Compound, Symmetry, Theory, Result
Ca5Sb2, C2/c, r2SCAN+rVV10, Ca-3d N(EF) per eV per Ca atom 0.42; Sb-5s N(EF) per eV per Sb atom 0.006; Sb-5p N(EF) per eV per Sb atom 0.080
PuRhCr2O8, Cmmm, r2SCAN+U, on-site magnetic moment m_Cr 2.26 μ_B; on-site magnetic moment m_Rh -0.31 μ_B; on-site magnetic moment m_Pu 2.46 μ_B
VCu2Cs2Te4, C222, r2SCAN+rVV10, dNN(V–Te) 2.58 Å; dNN(Cu–Te) 2.60 Å; dNN(Cs–Te) 3.85 Å
Pt3Rh, Cmmm, r2SCAN, reflectance (λ = 450 nm) 73 %; reflectance (λ = 550 nm) 76 %; reflectance (λ = 633 nm) 78 %; reflectance (λ = 650 nm) 79 %
Pd11Mn, Immm, r2SCAN, formation energy per atom -0.13 eV/atom
OsCd2Na3O6, C2/m, r2SCAN, formation energy relative to the convex hull 0.0 meV/atom; cohesive energy Ec 4.03 eV/atom; density 6.49 g/cm^3; spin-orbit-corrected formation energy per atom -1.486 eV/atom
Al5PtPdBa, Imm2, r2SCAN, Bader volume averaged over Ba sites 25.8 Å³; Bader volume averaged over Pd sites 34.3 Å³; Bader volume averaged over Pt sites 38.7 Å³; Bader volume averaged over Al sites 12.1 Å³
C4H4BaO6, P21/c, r2SCAN+rVV10, formation energy per atom -1.27 eV/atom